Within DFT-r2SCAN, Zr substituting for Cu at the (112)[1-10] symmetric tilt grain boundary in θ-CuAl2 (substituting for Cu 1.7 Å from the boundary plane, one solute atom per 0.83 nm²) (remark: not checked against measurements) is found to have an energy change on moving the solute from a substitutional site in bulk CuAl$_2$ to the segregation site of -1.38 eV.

Within DFT-r2SCAN, Mn substituting for Cu at the coincidence interface of Al-terminated θ-CuAl2(001) with Ti(0001) (substituting on the most open Cu site, one solute atom per 1.08 nm², matched at 3:15 surface cells, rotated by 15°, Ti strained by 0.1% and -3.6%) (remark: not checked against measurements; an idealized interface, with no sites tried inside the Ti; the partner has distorted; the host has moments that may be an artifact; the interface was relaxed in a higher electronic state) is found to have an energy change on moving the solute from a substitutional site in bulk CuAl$_2$ to the segregation site of -0.30 eV.

Within DFT-PBEsol, Ru substituting for Cu at the coincidence interface of Al-terminated θ-CuAl2(001) with Ta-terminated WC-type TaN(0001) (one solute atom per 1.08 nm², matched at 3:15 surface cells, rotated by 15°, TaN strained by 0.1% and -3.7%) (remark: not checked against measurements; an idealized interface, with no sites tried inside the TaN) is found to have an energy change on moving the solute from a substitutional site in bulk CuAl$_2$ to the most stable segregation site of -0.53 eV.

Mg substituting for Cu at the coincidence interface of Al-terminated θ-CuAl$_2$(001) with TiN(001) (one solute atom per 0.72 nm², matched at 1:4 surface cells, rotated by 0°, TiN strained by 0.3% and 0.3%) was studied in DFT-r2SCAN (remark: not checked against measurements; an idealized interface, with no sites tried inside the TiN), where its energy change on moving the solute from a substitutional site in bulk CuAl$_2$ to the most stable segregation site equals 0.15 eV.